Calculated properties

crystal  symmetry  system  functional  formation energy [eV/atom]  lab value
rhombohedral HfZr2WC4  R-3m  -  r2SCAN  -0.75  -
monoclinic Cu16SiB16S31  P2  -  r2SCAN  -0.40  -
SrLa2NiS2  P-3m1  -  r2SCAN  -1.62  -
Nb2SiTe4  P21/c  -  r2SCAN+rVV10  -0.56  -
trigonal Ba2Au12Ge7  P-3  -  r2SCAN  -0.23  -
orthorhombic In4Ga2O9  Cmcm  -  HSE06  -1.72  -
hexagonal CsBC7  P63/mmc  -  PBEsol  -0.12  -
rhombohedral Ca2Zn2As2Te  R-3m  -  HSE06+D3  -1.10  -
Al4CO4  Cc  -  r2SCAN  -2.49  Al4CO4 (phase not stated): formation enthalpy = -557.8 kcal/mol, or -2.688 eV/atom (298 K, critically assessed value)
ReB2-type RuB2  -  -  r2SCAN  -0.30  -
Fe9Al2B9  Cmcm  -  r2SCAN  -0.26  -
triclinic CsIn2Te4  P-1  -  r2SCAN+rVV10  -0.62  -
trigonal TlTiSbO6  P312  -  r2SCAN  -1.91  -
cubic PtAlSi  F-43m  -  r2SCAN  -0.80  -
MnUO4  Pbcn  -  r2SCAN  -2.92  -
tetragonal CsBa3Nb4O13  P4/mmm  -  r2SCAN  -3.08  -
triclinic In14Ge6TeS28  P-1  -  r2SCAN  -0.54  -
trigonal Hg6SiAs2Te2F6  P3m1  -  r2SCAN+rVV10  -1.43  -
CdI2-type HfSe2  -  -  r2SCAN+rVV10  -1.54  -
rhombohedral LaTaN2  R-3m  -  r2SCAN  -1.40  -
monoclinic Rb2In6WMo23Se10S14  Pm  -  r2SCAN+rVV10  -0.63  -
HgCd3In8Se16  P-4  -  r2SCAN+rVV10  -0.68  -
monoclinic Ti9CuC6Sb2  C2/m  -  PBEsol  -0.81  -
rhombohedral TlIn(BO3)2  R32  -  HSE06  -1.85  -
Mo3Ir3Pd  P63/m  -  r2SCAN+rVV10  -0.16  -
monoclinic MoTe2O7  P21/c  -  r2SCAN  -1.42  -
orthorhombic LaInN2  Pbca  -  HSE06  -0.53  -
K4PbI6  R-3c  -  r2SCAN+rVV10  -1.42  -
tetragonal Mn5Al8  I4/m  nonmagnetic calculation  r2SCAN  -0.01  Mn5Al8 (R3m): formation enthalpy = -40.8 kcal/mol (298 K)
rhombohedral Ta16S31  R3m  -  r2SCAN  -1.18  -
hexagonal Dy2O3  -  -  r2SCAN  -3.87  Dy2O3 (Ia-3): formation enthalpy = -445.8 kcal/mol (298 K, combustion calorimetry)
TlBO2  R-3  -  r2SCAN  -1.92  -